Calculated properties

When the V_N-Be_B associate in c-BN (charge +1, spin 1/2, about C3v symmetry, nucleus: B with 4 N at 1.55 to 1.57 Å, 2.57 Å from the atom with the most spin, mean of 3 alike, the lower in isotropic coupling's size of 2 such) is calculated with HSE06 (remark: in a test radical the isotropic part was over 25% off the all-electron value), the isotropic ¹¹B hyperfine coupling constant is 2.58 MHz and the dipolar hyperfine coupling T of ¹¹B (A∥ = a_iso + 2T) is 0.74 MHz.